protolytic ligand substitution of PtCl₂(CO)₂(g) with HN(CH₃)₂(g) that produces Pt(N(CH₃)₂)Cl(CO)₂(g) and releases HCl(g)
functional: ωB97X-D3(BJ)
new Pt–N bond length in the first product: 2.02 Å
Mayer bond order of the new Pt-N bond in the first product: 0.70
Hirshfeld stockholder charge on the first product's platinum atom: 0.35 e
length of the newly formed H–Cl bond in the second product: 1.28 Å
Mayer bond index for the H-Cl bond formed in the second product: 0.99